Q: What does PET-MAD-S 1.6 (machine-learned potential) give for InH2F (P4/mmm, No. 123) (remark: without LO-TO splitting)?
A: The ω_max(Γ) is 1669 cm-1.

Q: What does GFN1-xTB (tight binding) give for zinc-blende Sn0.5Ge0.5 (remark: without LO-TO splitting)?
A: The ω_max(Γ) is 226 cm-1.